When Sc<sub>5</sub>Zr<sub>3</sub>N<sub>8</sub> in R-3m is calculated with linear response in r2SCAN, the EPC constant λ is 0.37. When Ni<sub>4</sub>VO<sub>5</sub> in I4/m is calculated with r2SCAN+U, the magnetic moment per atom is 0.00 μB per atom. We ran r2SCAN on Se2S in P21/c and found that its formation enthalpy is 0.04 eV per atom. When ZrNi<sub>2</sub>B<sub>2</sub>C in I4/mmm is calculated with r2SCAN, the shear modulus μ is 82 GPa and the Young modulus is 219 GPa. When the (211) facet of BaSbO<sub>3</sub> in I4/m is calculated with r2SCAN, the specific surface energy is 0.45 J m-2. We ran HSE06 on galenobismutite (PbBi<sub>2</sub>S<sub>4</sub>) and found that its formation enthalpy is -0.41 eV per atom. When W<sub>2</sub>CuAl<sub>5</sub> in P-4m2 is calculated with r2SCAN, the mass density is 8.16 g/cm^3, the energy above the convex hull of competing phases is 3 meV/atom, the crystal binding energy relative to isolated atoms is 4.92 eV per atom and the density of states at the Fermi level is 0.08 per eV per atom. When NaGeB<sub>3</sub> in R-3m (temperature: 300) is calculated with r2SCAN, the maximum directional lattice thermal conductivity at room temperature from the Boltzmann transport equation with r2SCAN is 15.29 W/m·K, the Tr(κ<sub>L</sub>)/3 of the isotopically pure material at room temperature (BTE, r2SCAN functional) is 14.45 W/m·K, the fractional four-phonon contribution to the inverse lifetime of heat-carrying phonons at room temperature from Boltzmann transport theory at the r2SCAN level is 18.7 %, the phonon mean free path at which the normalized cumulative κ<sub>L</sub> reaches 0.5 (BTE with r2SCAN, T = 300 K) is 53.4 nm, the κ<sub>ph</sub>,a (300 K, r2SCAN BTE) is 15.29 W/m·K and the BTE-calculated b-direction phonon thermal conductivity κ<sub>ph</sub> at room temperature in r2SCAN is 15.29 W/m·K. When CaIn<sub>4</sub>Te<sub>3</sub> in I4/mcm is calculated with HSEsol, the magnetic moment per atom is 0.00 μB per atom. We ran a photodiode's simulation (drift-diffusion, with HSE06's gap and AMSET on r2SCAN's bands) on ZrW2O8 in P-3m1 (wavelength: 193, thickness: 1200, diameter: 40, bias: 3, gap: HSE06, bands: semilocal) and found that its photodiode cut-off frequency is 6.46 GHz, its quantum efficiency η at λ = 193 nm is 100 %, its efficiency-bandwidth product is 6.46 GHz and its saturation photocurrent per unit area is 649.1 A/cm². When Na<sub>6</sub>Cd<sub>9</sub>TiSn<sub>2</sub>O<sub>18</sub> in C2 (temperature: 300) is calculated with r2SCAN, the maximum directional lattice thermal conductivity at room temperature from the Boltzmann transport equation with r2SCAN is 2.14 W/m·K, the Tr(κ<sub>L</sub>)/3 of the isotopically pure material at room temperature (BTE, r2SCAN functional) is 1.84 W/m·K, the fractional four-phonon contribution to the inverse lifetime of heat-carrying phonons at room temperature from Boltzmann transport theory at the r2SCAN level is 14.9 %, the phonon mean free path at which the normalized cumulative κ<sub>L</sub> reaches 0.5 (BTE with r2SCAN, T = 300 K) is 12.3 nm, the κ<sub>ph</sub>,a (300 K, r2SCAN BTE) is 2.13 W/m·K and the BTE-calculated b-direction phonon thermal conductivity κ<sub>ph</sub> at room temperature in r2SCAN is 2.01 W/m·K. We ran r2SCAN on ordered AgZnGe<sub>0.5</sub>Si<sub>0.5</sub>Te<sub>3</sub> in P2<sub>1</sub> and found that its formation enthalpy is -0.22 eV per atom. We ran Boltzmann equation in r2SCAN+U, with Ti's mass set to 195.1 on Pt<sub>2</sub>TiO<sub>6</sub> in P4<sub>2</sub>/mnm (temperature: 300, mass of: Ti, mass: 195.1) and found that its off-diagonal fraction of the phonon thermal conductivity at room temperature in an r2SCAN+U BTE calculation with the mass of one atomic species changed is 1.46 %, its relative contribution of four-phonon processes to the scattering of heat-carrying modes at room temperature, from the r²SCAN+U Boltzmann transport equation with the atomic mass of one element modified is 4.9 %, its mean free path Λ<sub>50</sub> at which the normalised cumulative κ<sub>lat</sub> reaches 0.5 (r²SCAN+U BTE, one element's mass modified, T = 300 K) is 81.0 nm, its a-axis lattice thermal conductivity at room temperature (BTE, r2SCAN+U, atomic mass of one element modified) is 22.33 W/m·K, its r2SCAN+U phonon thermal conductivity in the b direction at room temperature from the Boltzmann transport equation with one element's atomic mass changed is 22.33 W/m·K and its κ<sub>L</sub> along c at room temperature (r2SCAN+U BTE, modified mass for one element) is 24.69 W/m·K. When Cu<sub>2</sub>Hg<sub>3</sub>Ga<sub>2</sub>S<sub>2</sub>Cl<sub>6</sub> in P-1 is calculated with HSEsol, the ε<sub>s</sub> is 6.4. We ran r2SCAN on the (110) facet of TlGaGeSiO<sub>6</sub> in I4<sub>1</sub>/a and found that its specific surface energy is 0.96 J m-2. We ran r2SCAN+rVV10 on AgGeSbO<sub>5</sub> in Pna2<sub>1</sub> and found that its B<sub>0</sub> is 70 GPa.